{"compound": "BeCo2O4", "space_group": "Pnma, No. 62", "system": "ion: Cu, by: interstitial, directions: 1", "method": "a learned potential (on structures that it relaxed and DFT didn't)", "E_m (Cu_i, lowest-barrier path, MLIP) [eV]": 1.35}
{"compound": "Sr3Nb6F20", "space_group": "P-3c1", "method": "r2SCAN meta-GGA", "net magnetization [μB per atom]": 0.0}
{"compound": "AuSbTe", "space_group": "Pnma, No. 62", "method": "r2SCAN meta-GGA", "net magnetization [μB per atom]": 0.0}
{"compound": "LiAlTe2", "space_group": "Pna2_1, No. 33", "method": "r²SCAN+rVV10", "mass density [g/cm^3]": 4.03, "cohesive energy [eV atom⁻¹]": 3.42}
{"compound": "Bi6Cu5O12", "space_group": "P-1", "method": "r²SCAN+U+rVV10", "remark": "the magnetic order is undecided", "net magnetization [μB per atom]": 0.0}
{"compound": "chalcopyrite AgInS2", "space_group": "I-42d, No. 122", "method": "r²SCAN+rVV10", "mass density [g/cm^3]": 4.91, "decomposition energy (negative if stable) [meV atom⁻¹]": -10, "cohesive energy [eV atom⁻¹]": 3.55, "experiment": "density 5 g/cm³ (chalcopyrite, X-ray)"}
{"compound": "La17ScZn18Si18", "space_group": "P-6m2, No. 187", "method": "r2SCAN meta-GGA", "largest local moment [μB]": 0.12, "spontaneous magnetization [T]": 0.03, "magnitude of the spin polarization at the Fermi level [%]": 2}
{"compound": "Li2V6C11", "space_group": "Fmmm, No. 69", "method": "r2SCAN meta-GGA", "atomic volume [Å3/atom]": 10}